- Hf2SSeTe2 (P3m1), P3m1 order with 20% unlike pairs: PW91 N(E) within ~0.4 eV of EF 0.217 states/eV per atom
- SnGeSb4Te8 (C2/m, no. 12), (100)-plane biaxial strain: -2.4%, cell clamped out of plane: DFT (PBE) N(E) within ~0.4 eV of EF 0.432 states/eV per atom, direction-averaged in-plane stress σip (positive for tension) -2.545 GPa
- SnGeSi5C5 (Cm, no. 8): r2SCAN meta-GGA N(E) within ~0.4 eV of EF 0.138 states/eV per atom
- MnFePtNi (Pmm2), -1.5% biaxial strain in the (001) plane: r2SCAN meta-GGA N(E) within ~0.4 eV of EF 0.594 states/eV per atom, largest on-site spin moment 3.840 Bohr magnetons, E(ε) − E(0) 5.825 meV per atom, direction-averaged in-plane stress σip (positive for tension) -4.724 GPa